BiAu2Ca (Fm-3m), 197Au Mössbauer parameters by r²SCAN => electric quadrupole splitting at the gold nucleus 0.00 mm/s
ThAgCsSe3 (Cmcm) by HSE => calculated band gap Eg 2.8 eV
Ba2UNpO6 (P-1) by r2SCAN+U => DOS effective mass md* of the conduction band 1.3 m_e, CB effective density of states at 300 K 3.8e+19 cm^-3, splitting between the lowest CB and the next like-spin CB 0.01 eV, separation between the spin-up and spin-down conduction band minima 0.50 eV, effective mass of holes 2.6 m_e, density of states effective mass of holes 1.6 m_e
Mg2SiTe4 (Pnma) by HSE => calculated band gap Eg 1.6 eV